DFT results

harmonic transition-state theory on optB88-vdW//rev-vdW-DF2 run on HCOOH(a) → COOH(a) + H(a) on Ru(10-15) precovered with 0.6 p-cymene/nm², 1.69 nm² cell, cymene: p-cymene (remark: the same calculation in rev-vdW-DF2 missed its lab check on clean surfaces' barriers; the search may have missed a lower arrangement of the layer; any barrier to entering the layer is left out) finished: common logarithm of the reaction probability per surface collision from the gas phase at 300 °C, layer blocking not included = 0.0
harmonic transition-state theory on RPBE//rev-vdW-DF2 run on reaction Ir(hfac)(CO)2* → Ir(hfac)(CO)* + CO* on Ir(111) precovered with 23.0 B per nm², 1.61 nm² cell, hfac: hexafluoroacetylacetonate (remark: the layer has a lower arrangement that the search missed; the surface itself rearranges; the layer rearranges into a higher form than its reference, and a lower one may exist; the search may have missed a lower arrangement of the layer; may be too fast, as any rise to the separated fragments isn't counted) finished: log10 of the reactive sticking probability at 300 °C = -7.3
harmonic transition-state theory on rev-vdW-DF2 run on the reaction Mo(CH2CHCH2)Cp(CO)2* → Mo(CH2CHCH2)Cp(CO)* + CO* on Mo(321) precovered with 10.8 H per nm², 1.67 nm² cell (remark: this method missed its lab check on clean surfaces' barriers; the saddle has no imaginary mode on a rigid slab; may be too fast, as any rise to the separated fragments isn't counted) finished: common logarithm of the reaction probability per surface collision from the gas phase at 300 °C, layer blocking not included = 0.0